Ag$_{2}$CdPd$_{4}$ (Immm) was studied in DFT-HSE06, where its density of states within about 0.2 eV of the Fermi level equals 0.243 states/eV per atom.
Within DFT-r2SCAN, MgPt2 (Fd-3m) (on the lattice of MgNi2) is found to have a density of states within about 0.2 eV of the Fermi level of 0.527 states/eV per atom.
Y5Cu4Ga (P4/mmm) (at 4 GPa) was studied in DFT-PBEsol, where its density of states within about 0.2 eV of the Fermi level equals 0.584 states/eV per atom.
Co$_{2}$U (Fd$\bar{3}$m) was studied in optB86b-vdW (remark: doubtful: the average over energy may be far from the value at the Fermi level itself, and can even change the other way), where its density of states within about 0.2 eV of the Fermi level equals 1.491 states/eV per atom.
2H-niobium diselenide (P6$_{3}$/mmc) was studied in HSE06+D3(BJ), where its density of states within about 0.2 eV of the Fermi level equals 0.732 states/eV per atom.
CuO (Cmce) (+1% uniaxial strain along [100], other dimensions held) was studied in DFT (LDA), where its density of states within about 0.2 eV of the Fermi level equals 0.760 states/eV per atom.
Within DFT-HSE06, GaMnNb (P6$_{3}$/mmc) is found to have a density of states within about 0.2 eV of the Fermi level of 0.408 states/eV per atom and a largest spin moment on one atom of 3.726 μB.
GeInMg$_{2}$Sr (I4mm) (pressure: 1.5 GPa) was studied in DFT-r2SCAN, where its density of states within about 0.2 eV of the Fermi level equals 0.234 states/eV per atom.
Within PBEsol+SOC, FeGeNi$_{2}$ (Fm$\bar{3}$m) is found to have a density of states within about 0.2 eV of the Fermi level of 0.865 states/eV per atom, a largest spin moment on one atom of 2.721 μB and a largest orbital moment on one atom, in size of 0.055 μB.
Within DFT (LDA), Ga$_{2}$Ge$_{2}$Te$_{5}$ (P$\bar{3}$m1) ((0001) plane strained biaxially by +0.5%) is found to have a density of states within about 0.2 eV of the Fermi level of 0.351 states/eV per atom.
Within LDA (VWN), Sc2Ti6N (Fm-3m) (+3% uniaxial strain along [001]) is found to have a density of states within about 0.2 eV of the Fermi level of 1.352 states/eV per atom.
AuNiSn$_{8}$ (C222) ((001) plane strained biaxially by -1%) was studied in LAK, where its density of states within about 0.2 eV of the Fermi level equals 0.341 states/eV per atom.